Computed values

- InGaZnO4 in a low-density amorphous state at 4.75 g/cm³, In atom (bonded to 6 O; 2.61 Å from the defect) at interstitial H (charge -1; as a hydroxyl; nearest metals In at 2.6 Å, Zn at 2.7 Å, In at 2.7 Å, Ga at 3.0 Å and Ga at 3.1 Å): HSE06 on r2SCAN geometries (remark: such values missed their lab check, which had only other elements; a learned potential made the glass; metals trap two of the electrons, and in HSE06 such forms are almost never as stable as charge +1) C_Q (e²qQ/h) of ¹¹⁵In 288 MHz
- alpha-quartz silicon(IV) oxide [No. 154], interstitial boron atom (B_i), charge -1, atom: B with 1 O at 1.31 Å and 2 Si at 1.96 to 1.98 Å, part of the defect: HSE06 ΔSCF on r2SCAN geometries (remark: such values missed their lab check, which had only other elements) B 1s core-level shift with respect to B_Si in the -1 charge state -3.17 eV
- Ru(EtCp)(dmpd) adsorbed on Ru(0001) precovered with 1.3 (EtCp) per nm², 1.59 nm² cell, dmpd: 2,4-dimethylpentadienyl: optB88-vdW//rev-vdW-DF2 (remark: the same calculation in rev-vdW-DF2 missed its lab check on clean surfaces) binding energy to the surface (negative if bound) -1.30 eV, shift in adsorption energy vs. the clean surface (positive if weaker) 0.19 eV
- a Si dangling bond (backed by three O) near the interface of SiO2 on Si(110) (model 2), 3.5 Å into the amorphous SiO2 from interface 1, Fermi level at the VBM of Si, against H2 molecules: HSE06 (remark: one site in one model; not checked against measurements) E_f from the H-passivated site, q = 0 1.84 eV, E_f from the H-passivated site, q = -1 3.82 eV
- elementary step CH3C(O)N* + * → CH3CO* + N* on Co(0001): RPBE//rev-vdW-DF2 barrier height from the adsorbed reactant to the transition state 1.03 eV
- Al(N(CH3)2)I2/Al3Ti(110) (Al-terminated): detailed balance with unit sticking on r2SCAN+rVV10//rev-vdW-DF2 (remark: the same calculation in rev-vdW-DF2 missed its lab check on binding energies) log10(kd/s⁻¹) for desorption at 200 °C -10.4, log10(kd/s⁻¹) for desorption at 300 °C -5.3, log10(kd/s⁻¹) for desorption at 400 °C -1.8
- Ga-Zn-O in the amorphous phase (Ga:Zn at. ratio 1:2), Ga atom (neighbours O at 1.92, 1.93, 1.95 and 1.97 Å; H at 1.68 Å; nearest metal Zn at 2.96 Å; 1.68 Å from the defect) at an O vacancy holding one H (charge +1; as H on metal; the missing O was bonded to 1 Ga and 3 Zn; nearest metals Ga at 1.8 Å, Zn at 1.9 Å, Zn at 2.4 Å, Zn at 3.0 Å and Zn at 3.2 Å): LAK ΔSCF on r2SCAN geometries (remark: not checked against measurements; a learned potential made the glass; without the cell's charged background, about 0.2 eV higher per unit of positive charge) ΔEB(Ga 2p) with respect to the pristine-film Ga average 0.00 eV
- O vacancy in the vicinity of the a-In3GaZn2O8/a-Al2O3 interface, site with 1 Ga, 1 In and 1 Zn neighbors in amorphous In3GaZn2O8, 1.1 Å away from interface 1: HSE06 (remark: one site in one model; one charge is only metastable; the glass itself may hold the carrier; includes a wider rearrangement of the stack; not converged with the cell's size; a lower structure may be missing; this method missed its lab check; includes rebonding) total mass-weighted displacement, +2/0 28.0 amu^½ Å
- native copper oxide modeled as Cu2O(100) with 5.6 bridging OH nm⁻², reaction C6H11O* + H* → C6H12O at a full inhibitor layer of 3-hexyne (bound by hexyne + H* → C6H11*; 2.8 per nm²), 1.43 nm² periodic slab model: transition-state theory on optB88-vdW//r2SCAN+rVV10 (remark: r2SCAN+rVV10 missed its lab check on layers' densities and losses) log10 of net reaction events per site per second at 150 °C, disregarding competing reactions -15.2, log10 of net reaction events per site per second at 250 °C, disregarding competing reactions -8.6, log10 of net reaction events per site per second at 350 °C, disregarding competing reactions -4.1, log10 of net reaction events per site per second at 450 °C, disregarding competing reactions -0.9
- monoclinic (P21/c) HfO2 with Be on 3.12% of the cation sites and compensating vacancies on 1.56% of the O sites, stress-free, one quasi-random Hf31BeO63 cell: LDA (remark: not checked against measurements) relative energy with respect to the ferroelectric Pca2_1 phase -56.3 meV per formula unit
- Ni(CH2CHCH2)(CH2CHCH) adsorbed on the Ni (111) facet: RPBE//rev-vdW-DF2 (remark: the same calculation in rev-vdW-DF2 missed its lab check) ΔEf (vs. Ni(s), CH4(g), H2(g)) 7.50 eV
- vacuum-separated Hf0.5Zr0.5O2 (111) slab containing 3 cation layers and constructed from the monoclinic structure (space group P21/c), alternating Hf and Zr planes, bare surfaces: r2SCAN on r2SCAN+rVV10 geometries (remark: not checked against measurements) specific surface energy (mean of both faces) 1.39 J/m^2, E − E(bulk monoclinic P21/c) 709.6 meV per cation, abs(E_vac(top face) − E_vac(bottom face)) 0.01 eV